{"compound": "AuCuAl2", "space_group": "P3m1, trigonal", "method": "PET-MAD-S 1.6 (machine-learned potential)", "E_f [eV per atom]": -0.07}
{"compound": "NiTi2", "space_group": "P-3m1, trigonal", "method": "MACE-MPA-0 (machine-learned potential)", "E_f [eV per atom]": -0.05, "experiment": "NiTi2 (Fd-3m): formation enthalpy -20 kcal/mol (298 K)"}
{"compound": "Cr3Si-type Ta3Si", "method": "GGA-PBEsol", "E_f [eV per atom]": -0.30, "experiment": "Ta3Si (P42/n): formation enthalpy -37 kcal/mol (298 K)"}
{"compound": "HfSiC2", "space_group": "P3m1", "method": "TPSS", "E_f [eV per atom]": -0.15}
{"compound": "TiMoN", "space_group": "R3m, rhombohedral", "method": "PET-OMat-S (machine-learned potential)", "E_f [eV per atom]": -0.82}
{"compound": "InBPSb", "space_group": "P3m1, trigonal", "method": "GGA-PBEsol", "E_f [eV per atom]": 0.15}
{"compound": "half-Heusler MgNiBi", "space_group": "F-43m, cubic", "method": "GGA-PBEsol", "E_f [eV per atom]": -0.23}
{"compound": "TaSiC2", "space_group": "P-6m2, hexagonal", "method": "r²SCAN", "E_f [eV per atom]": 0.25}
{"compound": "LaNbSe4", "space_group": "C2/c, monoclinic", "method": "GGA-PBEsol", "E_f [eV per atom]": -1.16}
{"compound": "TiWC", "space_group": "R3m, rhombohedral", "method": "GGA-PBE", "E_f [eV per atom]": -0.42}
{"compound": "AgInSn", "space_group": "R3m, rhombohedral", "method": "r²SCAN", "E_f [eV per atom]": 0.13}
{"compound": "Zr2VN3", "space_group": "P-3m1, trigonal", "method": "GGA-PBEsol", "remark": "doubtful", "E_f [eV per atom]": -1.61}
{"compound": "Si2CSn", "space_group": "Fmm2", "method": "rev-vdW-DF2", "E_f [eV per atom]": 0.44}
{"compound": "magnesium germanium arsenide", "space_group": "R-3m, rhombohedral", "method": "r²SCAN", "E_f [eV per atom]": -0.11}
{"compound": "Sc3PtAu2", "space_group": "P-3m1", "method": "GGA-PBEsol", "E_f [eV per atom]": -0.95}
{"compound": "Nb3Ag", "space_group": "Pm-3m, cubic", "method": "GGA-PBEsol", "E_f [eV per atom]": 0.23}
{"compound": "Ge3Si", "space_group": "P-4m2, tetragonal", "method": "vdW-DF-cx", "E_f [eV per atom]": 0.02}
{"compound": "MgIn2GeN4", "space_group": "I-4, tetragonal", "method": "BLYP", "remark": "doubtful: it includes the strain energy of another functional's geometry", "E_f [eV per atom]": -0.15}
{"compound": "MoW2", "space_group": "Immm, orthorhombic", "method": "GGA-PBEsol", "E_f [eV per atom]": 0.38}
{"compound": "WGeSi", "space_group": "I4mm", "method": "SevenNet-l3i5 (machine-learned potential)", "E_f [eV per atom]": -0.15}
{"compound": "HfTiN2", "space_group": "P4/nmm, tetragonal", "system": "2/2 superlattice", "method": "MACE-MPA-0 (machine-learned potential)", "E_f [eV per atom]": -1.79}
{"compound": "TiWN", "space_group": "P4/nmm, tetragonal", "method": "GGA-PBEsol", "E_f [eV per atom]": -0.40}
{"compound": "ZrSiC2", "space_group": "P6_3mc, hexagonal", "method": "GGA-PBE", "remark": "doubtful: it includes the strain energy of another functional's geometry", "E_f [eV per atom]": -0.02}
{"compound": "rock-salt HfB", "space_group": "Fm-3m", "method": "WC", "E_f [eV per atom]": -0.50, "experiment": "HfB (phase not stated): formation enthalpy -1.02 eV/atom (298 K)"}
{"compound": "Ga3Pt", "space_group": "Pm-3n, cubic", "method": "GGA-PBEsol", "E_f [eV per atom]": -0.30}
{"compound": "RhAgCu2", "space_group": "P4/mmm, tetragonal", "method": "GGA-PBEsol", "E_f [eV per atom]": 0.12}
{"compound": "AlBNAs", "space_group": "R3m", "method": "DFT-LDA", "E_f [eV per atom]": -0.73}
{"compound": "KPbAs", "space_group": "P6_3/mmc, hexagonal", "method": "PET-OMAD-S (machine-learned potential)", "E_f [eV per atom]": -0.12}
{"compound": "WCo2Al", "space_group": "P4/mmm, tetragonal", "method": "GGA-PBEsol", "E_f [eV per atom]": -0.32}
{"compound": "SbBN2", "space_group": "P-4m2, tetragonal", "method": "GGA-PBE", "remark": "doubtful: it relaxed to a cell whose proportions differ from the given one's by over 8%", "E_f [eV per atom]": 0.43}
{"compound": "In2BP2As", "space_group": "I-4m2", "method": "GGA-PBEsol", "E_f [eV per atom]": 0.10}
{"compound": "YScAl2N4", "space_group": "P4mm, tetragonal", "method": "GGA-PBEsol", "E_f [eV per atom]": -1.48}